- Tl2InUI6 (R3, #146): r2SCAN+U avg. Bader vol. (Tl) 35.3 Å^3, avg. Bader vol. (In) 33.2 Å^3, avg. Bader vol. (U) 24.6 Å^3, avg. Bader vol. (I) 54.4 Å^3
- BaRhPd2Ga4 (R-3m, #166): r2SCAN avg. Bader vol. (Ba) 29.2 Å^3, avg. Bader vol. (Rh) 16.7 Å^3, avg. Bader vol. (Pd) 20.8 Å^3, avg. Bader vol. (Ga) 16.8 Å^3
- chinleite-(Nd) (NaNd(SO4)2·H2O): r2SCAN avg. Bader vol. (Na) 8.8 Å^3, avg. Bader vol. (Nd) 15.6 Å^3, avg. Bader vol. (H) 2.1 Å^3, avg. Bader vol. (S) 3.4 Å^3, avg. Bader vol. (O) 15.8 Å^3
- BaSr3Zn2 (P4mm, #99): r2SCAN avg. Bader vol. (Ba) 39.3 Å^3, avg. Bader vol. (Sr) 31.9 Å^3, avg. Bader vol. (Zn) 49.2 Å^3
- Zr5CuGe3 (P63/mcm, #193): r2SCAN avg. Bader vol. (Zr) 15.6 Å^3, avg. Bader vol. (Cu) 17.2 Å^3, avg. Bader vol. (Ge) 24.2 Å^3
- ScGeSi (Cmcm, #63): r2SCAN avg. Bader vol. (Sc) 11.0 Å^3, avg. Bader vol. (Ge) 20.8 Å^3, avg. Bader vol. (Si) 21.3 Å^3
- HgPaCl4 (Imma, #74): r2SCAN+rVV10 avg. Bader vol. (Hg) 43.9 Å^3, avg. Bader vol. (Pa) 19.8 Å^3, avg. Bader vol. (Cl) 32.1 Å^3
- Ag2ZnAl (P4/mmm, #123): r2SCAN avg. Bader vol. (Ag) 19.7 Å^3, avg. Bader vol. (Zn) 13.1 Å^3, avg. Bader vol. (Al) 10.3 Å^3